When WCl$_5$ adsorbed on H-terminated Si(100)-(2×1) with one H per dimer atom (adsorbed as the whole molecule, 0.85 per square nanometre) is calculated with RPBE-D3//r2SCAN+rVV10 (remark: not checked against measurements), the energy of adsorption, negative when adsorption is favorable is -0.77 eV.
We ran CCSD(T)-corrected RPA+rSE//r2SCAN+rVV10 on trimethylsiloxy-functionalized α-cristobalite SiO$_2$(101) (2.4 OSiMe3 and 2.4 OH per nm²) with adsorbed PH$_3$ (adsorbed as the whole molecule, 0.61 per square nanometre) (remark: not checked against measurements; one of several forms of this termination) and found that its energy of adsorption, negative when adsorption is favorable is -0.32 eV.
We ran vdW-DF2 on MeOH adsorbed on bare cubic TaN(100), distorted (adsorbed as the whole molecule, 0.65 per square nanometre) (remark: the same calculation in r2SCAN+rVV10 missed its lab check; the thin slab distorts; the surface is metastable, as it has a lower form) and found that its energy of adsorption, negative when adsorption is favorable is -1.00 eV.
When SiMe3(OMe) adsorbed on β-Si3N4(0001) with 6.0 F and 6.0 NH per nm² (adsorbed as the whole molecule, 0.67 per square nanometre) is calculated with HSE06-D3//r2SCAN+rVV10 (remark: not checked against measurements), the energy of adsorption, negative when adsorption is favorable is -0.55 eV.
We ran r2SCAN+rVV10//rev-vdW-DF2 on H$_2$O on Cu(111) (remark: the same calculation in rev-vdW-DF2 missed its lab check) and found that its E$_{ad}$ (negative = bound) is -0.44 eV.
When Al(CH$_3$)$_2$Cl(ads) on Al$_3$Ti(110) with Al termination is calculated with rev-vdW-DF2 (remark: this method missed its lab check; an adsorbate has partly split; some starts fell apart, so it may be short-lived), the E$_{ad}$ (negative = bound) is -1.05 eV and the reaction energy to form it from solid aluminum and gaseous CH$_4$, HCl and H$_2$ is -0.90 eV.
When Mo(C$_6$H$_6$)$_2$ on Mo(321) is calculated with RPBE//rev-vdW-DF2 (remark: the same calculation in rev-vdW-DF2 missed its lab check), the E$_{ad}$ (negative = bound) is -2.11 eV and the E$_f$ [reference phases: Mo(s), CH$_4$(g), H$_2$(g)] is 13.74 eV.
We ran r2SCAN+rVV10//rev-vdW-DF2 on SiH$_2$Cl$_2$ adsorbed on Ru/Si-terminated CsCl-type RuSi(110) (remark: the same calculation in rev-vdW-DF2 missed its lab check; some starts fell apart, so it may be short-lived) and found that its E$_{ad}$ (negative = bound) is -1.89 eV and its ΔE$_f$ (vs. HCl(g), SiH$_4$(g), H$_2$(g)) is -3.56 eV.
We ran ωB97M-V//r2SCAN+rVV10 on Si(nPr)Cl3 adsorbed on hydroxylated α-Al2O3(0001), with 15.3 bridging OH per nm² (adsorbed as the whole molecule, 0.73 per square nanometre) (remark: not checked against measurements) and found that its energy of adsorption, negative when adsorption is favorable is -0.77 eV.
We ran optB88-vdW//rev-vdW-DF2 on SiH4 adsorbed on Ru(0001) precovered with 11.8 Si per nm² (1.02 nm² cell) (remark: the same calculation in rev-vdW-DF2 missed its lab check on clean surfaces; an adsorbed state may be short-lived; the layer has a lower arrangement that the search missed) and found that its E$_{ad}$ (negative = bound) is -0.28 eV.
When CFCOH on Rh(211) is calculated with r2SCAN+rVV10//rev-vdW-DF2 (remark: the same calculation in rev-vdW-DF2 missed its lab check; the slab's lower magnetic state isn't used), the E$_{ad}$ (negative = bound) is -5.23 eV and the formation energy relative to H$_2$O(g), CH$_4$(g), HF(g) and H$_2$(g) is 2.53 eV.
When ZnMe2 adsorbed on bare anatase TiO2(101) (coverage 0.86 per nm², intact) is calculated with r2SCAN+rVV10 (remark: not checked against measurements), the energy of adsorption, negative when adsorption is favorable is -0.84 eV.